Computed values

TiW [Pmmn]; DFT-PBEsol; energy of formation 0.21 eV per atom
chromium monoboride [Cmcm], ε_biax = +1.6% in the (001) plane; DFT (r2SCAN); density of states within about 0.2 eV of the Fermi level 0.643 states/eV per atom; mean Fermi velocity 3.454 10⁵ m/s; energy relative to the unstrained cell 8.768 meV/atom; mean in-plane stress, positive in tension 10.37 GPa
ordered Zr₀.₂₅Ti₀.₇₅O₂ [P2/m]; DFT (r2SCAN) (remark: without LO-TO splitting); top optical phonon 805 cm⁻¹
Mo₃S₄Se₂, 2D sheet; DFT-PBEsol; energy of formation -0.88 eV per atom